An H atom (neighbours In at 1.94 Å (which has 5 O), In at 2.23 Å (5 O); nearest O at 2.65 and 2.76 Å) at an O vacancy holding two H (charge +2; as one H on metal and a hydroxyl; the missing O was bonded to 3 In and 1 Ga; nearest metals In at 2.1 Å, In at 2.2 Å, Ga at 2.3 Å, In at 2.4 Å and Ga at 3.4 Å) in InGaZnO4 in the amorphous state was studied in HSE06 on r2SCAN geometries (remark: such values missed their lab check, which had only other elements; a learned potential made the glass), where its quadrupolar coupling C_Q(²H) equals 0.026 MHz and its ηQ equals 0.51.